Simulation summary

We ran DFT-PBEsol on InGa₂Al₂P₅ (space group Imm2) and found that its polycrystalline longitudinal sound velocity is 6.247 km/s, its transverse sound velocity vt of the polycrystalline aggregate is 3.516 km/s and its θD from elastic constants is 420.7 K.

We ran DFT-PBE on LaAlO₃ (100) (space group I4/mcm) (10.8 Å film) and found that its valence band maximum below the vacuum level is 6.1 eV.